First-principles data

We ran HSE06 on r2SCAN geometries on the 96 O atoms in amorphous InGaZnO<sub>4</sub> (defect-free, quenched sample 3) (remark: such values missed their lab check; a learned potential made the glass) and found that its mean absolute ¹⁷O quadrupolar coupling constant C_Q over all sites is 3.96 MHz, its mean abs(C_Q) of ¹⁷O (48 sites, O–metal CN = 3) is 5.23 MHz and its mean abs(C_Q) of ¹⁷O (48 sites, O–metal CN = 4) is 2.68 MHz.
We ran HSE06 on r2SCAN geometries on the 108 O atoms in amorphous indium gallium oxide with an atomic In:Ga ratio of 3:1 (defect-free, quenched sample 1) (remark: such values missed their lab check; a learned potential made the glass) and found that its mean absolute ¹⁷O quadrupolar coupling constant C_Q over all sites is 3.56 MHz, its mean abs(C_Q) of ¹⁷O (49 sites, O–metal CN = 3) is 4.91 MHz and its mean abs(C_Q) of ¹⁷O (59 sites, O–metal CN = 4) is 2.45 MHz.
We ran HSE06 on r2SCAN geometries on the 98 O atoms in amorphous oxide with a metal composition of In:Ga:Zn = 2:2:1 (defect-free, quenched sample 6) (remark: such values missed their lab check; a learned potential made the glass) and found that its mean absolute ¹⁷O quadrupolar coupling constant C_Q over all sites is 4.30 MHz, its mean abs(C_Q) of ¹⁷O (60 sites, O–metal CN = 3) is 4.94 MHz and its mean abs(C_Q) of ¹⁷O (38 sites, O–metal CN = 4) is 3.29 MHz.